Simulation summary

Au8CuGe2(010) (C2/m), 10.6 Å thick
functional: PBEsol
average DOS within approximately ±0.2 eV of the Fermi level: 0.359 states/eV per atom

La5AgPb3 (P6_3/mcm), lanthanum-site barium (Ba(La)) (14-fold site), 1-in-20 replacement
functional: PBEsol
average DOS within approximately ±0.4 eV of the Fermi level: 0.999 states/eV per atom

TiIn3 (I4/mmm), neutral carbon interstitial (C(i)), 36 atoms per supercell
functional: r2SCAN
greatest distance moved by any host atom: 0.208 Å

delafossite CuAlO2 (R-3m), copper-site tungsten (W(Cu)), 1-in-16 replacement
functional: r2SCAN
cell length a: 2.846 Å
cell length c: 17.09 Å
⟨d⟩ from the doped site to its 2 NNs: 2.053 Å
atomic volume change ΔΩ/Ω0: 0.972 %

Ca2Pd3Ag (R-3m), neutral palladium vacancy defect (Vac(Pd)), supercell size: 24 atoms, reference: pure elements
functional: PBEsol
energy of formation: 1.89 eV

K2NaNbO4(100) (I-4), 14.3 Å thick
functional: HSE06
CBM depth below vacuum: 1.87 eV

ZrSn4S2Se8 (Cm), two-dimensional crystal, thickness 1 layer
functional: rVV10
cleavage energy Ecl: 0.37 J/m^2

Nb4AsP3 (Pmm2), neutral arsenic vacancy defect (Vac(As)) (site 1 of 2), supercell size: 32 atoms, reference: pure elements
functional: PBEsol
remark: doubtful
energy of formation: 3.81 eV

Co21Ga2B6 (Fm-3m), cobalt-site iridium (Ir(Co)) (next to 2 B), 1-in-21 replacement
functional: PBEsol+DMFT
maximum dynamically screened moment of a d shell in the paramagnetic state: 0.510 Bohr magnetons
maximum instantaneous local moment of a d shell: 1.562 Bohr magnetons

PdNiCu4, (110) film, about 9 Å thick
functional: PBEsol
average DOS within approximately ±0.2 eV of the Fermi level: 0.541 states/eV per atom

IrInO4 (P2/c), neutral indium vacancy defect (Vac(In)), supercell size: 24 atoms, reference: pure elements
functional: rev-vdW-DF2
remark: doubtful: it includes the strain energy of another functional's geometry
energy of formation: 4.38 eV

TaCo2Al (Fm-3m), Hg substituting for Al, 1 in 8
functional: PBEsol+DMFT
maximum dynamically screened moment of a d shell in the paramagnetic state: 0.482 Bohr magnetons
maximum instantaneous local moment of a d shell: 1.456 Bohr magnetons

Ta2CoAl3 (R-3m), tantalum-site tungsten (W(Ta)), 1-in-8 replacement
functional: AM05
average DOS within approximately ±0.4 eV of the Fermi level: 0.711 states/eV per atom

Ti3TaC2 (R-3m), neutral titanium vacancy defect (Vac(Ti)), supercell size: 24 atoms, reference: pure elements
functional: PBEsol
energy of formation: 4.51 eV

BaSrBiAt(11-20) (R3m), 7.5 Å thick
functional: sX-LDA
VBM depth below vacuum: 3.55 eV

Hf3MoRu2, slab cut parallel to the (110) plane, thickness ≈ 11 Å, Fe substituted for the outermost Ru
functional: r2SCAN
remark: doubtful
net magnetization: 0.38 Bohr magnetons per atom